Calculated properties

HSE06 gives Au₂ThP₂ (P3̄m1) a calculated band gap of 0.46 eV.

r²SCAN gives Ge₃WN₄ (Pmc2₁) a total magnetic moment per atom of 0.00 μ_B/atom.

r²SCAN predicts that CuHf₂Si₃ (Imma) has a mass density of 8.92 g cm⁻³, a signed distance to the hull of all other phases (positive above) of 5 meV atom⁻¹, a cohesive energy of 5.71 eV atom⁻¹ and a density of states at the Fermi level of 0.23 per eV per atom.

HSE06 gives Zr₈O₁₀N₂Se₃ (R3̄m) a calculated smallest valence-to-conduction band separation at the same k-point of 1.98 eV and a calculated Eg (with SOC) of 0.54 eV.

r²SCAN gives Cr₂Ge (Pmmn) a signed distance to the hull of all other phases (positive above) of 3 meV atom⁻¹ and a density of states at the Fermi level of 0.72 per eV per atom.

r²SCAN gives HfBa₃Se₅ (P1̄) a mean atomic volume of 33.0 Å³ per atom.

r²SCAN gives the (111) surface plane of CoCrErSi₂ (P4/nmm) a surface energy γ of 1.79 J m⁻².

When AlPO4 (berlinite, P3121) is measured, the shear modulus is 33 GPa (single crystal, 298 K, isotropic average). r²SCAN gives AlPO4 (P21/c) a modulus of rigidity of 37 GPa and a Young's modulus E of 91 GPa.

r²SCAN predicts that ZrSnGe (P4/mmm) has a mean atomic volume of 23.6 Å³ per atom.

r²SCAN gives Pd₃Mn₅ (Cmmm) an E(lowest collinear) − E(noncollinear) of 0.0 meV per magnetic atom, a frozen-geometry noncollinear (NCL) energy gain of 0.0 meV per magnetic atom, an E(lowest coplanar or collinear) − E(noncoplanar) of 0.0 meV per magnetic atom, a stabilization energy of the most stable spin configuration found, collinear or not, relative to the trial's own configuration of 0.0 meV per magnetic atom, a net magnetic moment per magnetic atom with unconstrained spin directions of 0.61 Bohr magnetons and a magnetization allowing for noncollinear spins of 0.31 T.

r²SCAN gives IrNi₁₁ (P6̄2m) a maximum on-site magnetic moment of 0.83 Bohr magnetons, a magnetization of 0.79 T, an abs(P(EF)) of 79 % and an energetic preference for ferromagnetism over the lowest-lying alternative ordering of 90 meV per magnetic atom.

r²SCAN gives Y7B (Cmcm) a mass density of 4.41 g cm⁻³, a signed distance to the hull of all other phases (positive above) of 22 meV atom⁻¹, a cohesive energy of 4.47 eV atom⁻¹ and a density of states at the Fermi level of 0.79 per eV per atom.